CaRuO3 (space group I4/mcm) / SevenNet-l3i5 (machine-learned potential) / formation energy from the elements: -1.76 eV per atom
Ni (space group Fm-3m) / optB86b-vdW / D(E) averaged from about 0.2 eV below to about 0.2 eV above E_F: 1.674 states/eV per atom / Fermi-surface average of v_F: 2.778 10⁵ m/s / DOS spin polarization near E_F: -79.52 % / Voigt–Reuss–Hill shear modulus: 97.29 GPa / Young's modulus (Voigt–Reuss–Hill average): 253.1 GPa / C11: 291.6 GPa [experimental value: shear modulus 78 GPa (approximate), Young's modulus 210 GPa (approximate), C11 246.5 GPa (fcc)]
Ta3Mo (space group P4/mmm), under biaxial strain of -0.75% in the (001) plane / PET-OMAD-S (machine-learned potential) / V/N: 16.9 A^3/atom
ordered Hf0.25Zr0.25Ti0.5Si (space group Pm) / vdW-DF2 / D(E) averaged from about 0.2 eV below to about 0.2 eV above E_F: 0.285 states/eV per atom
Hf4Nb (space group P-3m1), 1.5 GPa / LDA / theoretical energy gap: 0.00 eV
YScGa4N6 (space group Cm), under biaxial strain of -1.6% in the (100) plane / LDA / hole eff. mass (directional harmonic avg.): 1.997 m_e
B2 CoGa (space group Pm-3m), -0.8% strain applied along the [111] axis / PET-MAD-S 1.6 (machine-learned potential) / lowest ω_opt(Γ) (< 0 if imaginary): 242.0 cm⁻¹
Ni3Cu3Sn2 (space group R3m), at 4.5 GPa / WC / D(E) averaged from about 0.2 eV below to about 0.2 eV above E_F: 0.448 states/eV per atom
In3AlO6 (space group R3) / GGA-PBE / lowest ω_opt(Γ) (< 0 if imaginary): 127.5 cm⁻¹ / ⟨ε_∞⟩: 4.664 / static refractive index n(0) averaged over directions: 2.160
TiNi (space group Pmma), at 9 GPa / SCAN / D(E) averaged from about 0.4 eV below to about 0.4 eV above E_F: 0.898 states/eV per atom
YCr4B4 (space group Ccce) / GGA-PBE / magnetization M: 0.00 Bohr magnetons per atom
ilmenite TiFeO3 (space group R-3), under biaxial strain of -2.4% in the (0001) plane / GGA-PBE / magnetization M: 0.80 Bohr magnetons per atom
PbMg4SeTe4 (space group R3m) / GGA-PBEsol / V/N: 33.9 A^3/atom
GaNi3 (space group Pm-3m) / r²SCAN / D(E) averaged from about 0.2 eV below to about 0.2 eV above E_F: 0.595 states/eV per atom / Fermi-surface average of v_F: 3.083 10⁵ m/s / DOS spin polarization near E_F: -61.53 % / maximum site-projected spin moment: 0.352 μB
ordered Ga1.5Al0.5NP (space group Cmm2), under biaxial strain of +3.6% in the (001) plane / MACE-MPA-0 (machine-learned potential) / lowest ω_opt(Γ) (< 0 if imaginary): 103.0 cm⁻¹
TaSi4C5 (space group Imm2) / GGA-PBEsol / D(E) averaged from about 0.2 eV below to about 0.2 eV above E_F: 0.190 states/eV per atom